First-principles data

DFT (r2SCAN) predicts that InSH (space group P$\bar{6}$m2, no. 187) has a formation enthalpy of 0.06 eV/atom.